CsCl-type HgMn, neutral mercury antisite on the manganese site, 32-atom supercell, Mn-rich conditions | PBE | formation energy: -0.03 eV
AlInMgO4 (R3m) | PBEsol | me*: 0.30 m0
ZrHfN2 (I41/amd) | PET-OMat-S (machine-learned potential) | cell volume per atom: 11.9 A^3/atom
(0001)-oriented Mo2W surface (P-3m1), 10.9 Å thin film | PBEsol | surface energy γ: 3.38 J/m²
Ga2InSe3 (Cm), 2D form, 2 layers thick | r²SCAN+D3(BJ) | theoretical band gap: 1.67 eV
(100)-oriented SrBaO4 surface (Pmn21), 5.1 Å thin film | PBEsol | ionization potential (IP): 3.38 eV
NiPd2IrGe2 (P21/m) | r2SCAN (remark: doubtful) | density of states within about 0.4 eV of the Fermi energy: 0.344 states/eV per atom
CaMg2As2 (P-3m1), Si substituting for As, 1 in 12 | HSE06 | theoretical largest gap near EF: 1.539 eV | theoretical E_LUMO − E_HOMO: 0.000 eV
CaF2-type CoSi2, silicon-site arsenic, 1/16 substitution | revTPSS | density of states within about 0.4 eV of the Fermi energy: 0.333 states/eV per atom
Au2InSn2Sb (P-4m2) | PBEsol | lattice parameter along the a axis: 4.703 Å | unit-cell parameter c: 6.688 Å
SnO2 (I4/m), (100) surface, 16.0 Å film | rigid-ion Morse (force field) | surface energy γ: 1.27 J/m²
Zr2O2TeS (P21) | MACE-MPA-0 (machine-learned potential) | polycrystalline transverse sound velocity: 2.297 km/s | elastic Debye temperature θD: 300.7 K
Pb3S2Se (P-3m1), (11-20) surface, 8.4 Å film | WC (remark: doubtful: it includes the strain energy of another functional's geometry) | surface energy γ: 0.36 J/m²
(010)-oriented Si2GeN4 surface (P21/m), 7.4 Å thin film | HSE06@PBE | theoretical smallest valence-to-conduction band gap at the same k-point: 2.338 eV
Ta2WMo (Immm) | PBEsol | polycrystalline transverse sound velocity: 2.296 km/s | elastic Debye temperature θD: 302.3 K
PbBrI (R3m), 2D form, 1L | r²SCAN+rVV10 (remark: doubtful) | ionization potential (IP): 6.83 eV
GeSSe (P3m1), 2D form, 1L | LDA (remark: doubtful) | ionization potential (IP): 6.25 eV
AlGaN2 (R-3m) | PET-OMAD-S (machine-learned potential) | cell volume per atom: 8.9 A^3/atom
Na3SbO3 (I-43m), neutral oxygen vacancy, 28 atoms per supercell, pure elements as reference | PBE (remark: doubtful: it includes the strain energy of another functional's geometry) | formation energy: 4.18 eV
MoNbS4 (P-6m2), sulfur-site chlorine (next to 3 Nb), 1/16 substitution | PBE+D3(BJ) | substitution energy: -0.73 eV
CsKGe2I6 (R3m) | PBEsol | me*: 0.20 m0
CuPt-ordered AlGaAs2 | LDA (remark: doubtful: it includes the strain energy of another functional's geometry) | E_form: -0.37 eV per atom
Al5GaP4Sb2 (P1), antimony-site germanium (next to 4 Al), 1/4 substitution | vdW-DF-cx (remark: doubtful: it includes the strain energy of another functional's geometry) | substitution energy: 0.36 eV
ZnMgO2 (P3m1), neutral oxygen vacancy (next to 4 Mg), 32 atoms per supercell, pure elements as reference | SevenNet-l3i5 (machine-learned potential) | formation energy: 6.47 eV